First-principles data

A surface Ti atom (bonded to 5 N, and to N of the adsorbate; 0.2 Å above the adsorbate-free surface's top heavy atom) beside the adsorbed product of the step SiH2(NHtBu)2 → SiH2(NHtBu)* + NHtBu* on pristine TiN(100) (surface coverage 0.86 nm⁻²) was studied in r2SCAN on r2SCAN+rVV10 geometries (remark: the program warned about the relaxation's electronic state; the product may have lower forms), where its Bader charge of Ti (ground state) equals 1.97 e and its Bader charge of Ti (with the core hole, counting its charge) equals 1.59 e.
A Ti atom (in I3Ti; bonded to 3 I, and to 4 W of the surface) of reacted TiI4 (split into I3Ti (on W) and I (on W)) on bare W(110) slab (surface coverage 0.88 nm⁻²) was studied in r2SCAN on r2SCAN+rVV10 geometries (remark: other products may be lower), where its Bader charge of Ti (ground state) equals 1.17 e, its Bader charge of Ti (with the core hole, counting its charge) equals 0.80 e and its adsorbate's gain of Bader electrons with the core hole (which overstates the charge transfer) equals 1.29.
Within r2SCAN, a Ni-for-Ti substitution (Ni_Ti) in rutile TiO2 (P42/mnm) (charge 0, atom: Ti with 6 O at 1.93 to 2.00 Å, 3.5 Å from the defect) (remark: metastable, as the same atoms form a lower defect; the ground state's spin is unsure) is found to have a Bader charge of Ti (ground state) of 2.34 e and a change in the Bader charge of Ti (from the perfect crystal) of -0.01 e.
Within r2SCAN, Ti on Ni's site in amorphous Ni60Nb40 (mean over sites) (remark: a learned potential made the glass) is found to have a Bader charge of Ti of 1.07 e, a Bader volume of Ti of 10.6 Å³, a magnetic moment of Ti of 0 μB and a distance from Ti to its nearest atom of 2.40 Å.
Ti diffusion by exchange with a vacancy in ZrC (Fm-3m) (on the Zr sublattice, in a pair with one Zr vacancy) was studied in r2SCAN, where its Bader charge of Ti (at the transition state) equals 1.81 e, its magnetic moment of Ti (at the transition state) equals 0 μB, its relaxation volume (at the transition state) equals 1.1 Å³ and its shortest Ti-C distance (at the transition state) equals 2.22 Å.
A Ti atom (in Cl3Ti; bonded to 3 Cl, and to 2 Ge and 2 Si of the surface) of reacted TiCl4 (split into Cl3Ti (on Ge and Si) and Cl (on Si)) on pristine Si0.5Ge0.5(100) with buckled dimers in a p(2×2) arrangement (surface coverage 0.82 nm⁻²) was studied in r2SCAN on r2SCAN+rVV10 geometries (remark: one random arrangement of the alloy; other products may be lower; less sure, as electrons probably drifted into a level that the hole pulls down), where its Bader charge of Ti (with the core hole, counting its charge) equals 1.30 e and its adsorbate's gain of Bader electrons with the core hole (which overstates the charge transfer) equals 1.04.
A Ti atom (bonded to 4 F, and to 2 O of the surface) of intact adsorbed TiF4 on amorphous HfO2 with 6.7 OH per nm² (coverage 0.84 per nm²) was studied in r2SCAN on r2SCAN+rVV10 geometries (remark: one small patch, and a learned potential made the glass; partly dissociated, with a bond stretched by over 18%; a bond of the surface opens; less sure, as electrons probably drifted into a level that the hole pulls down), where its Bader charge of Ti (with the core hole, counting its charge) equals 2.25 e and its adsorbate's gain of Bader electrons with the core hole (which overstates the charge transfer) equals 0.68.
A surface Ti atom (bonded to 8 Si, and to S of the adsorbate; 0.1 Å below the adsorbate-free surface's top heavy atom) beside adsorbed atomic S on clean C54-TiSi2(001) slab (surface coverage 0.64 nm⁻²) was studied in r2SCAN on r2SCAN+rVV10 geometries (remark: the thin slab distorts; the surface is metastable, as it has a lower form), where its Bader charge of Ti (ground state) equals 1.24 e and its Bader charge of Ti (with the core hole, counting its charge) equals 0.84 e.
A Ti atom (bonded to 1 H at 2.04 Å, 3 N at 2.07 to 2.10 Å and 2 O at 2.16 to 2.38 Å; bonded to the added H; in the electrode's outer plane that the polarization points away from) at H on O's site (1.2 Å outside the electrode's outer plane that the polarization points away from) in a stack of TiN(111)/o-Hf0.5Zr0.5O2/TiN(111) heterostructure with extra O at an areal density of 5.6 nm⁻² was studied in r2SCAN (remark: one small model of the interface; the oxide has a head-to-head domain wall), where its Bader charge of Ti (ground state) equals 1.65 e.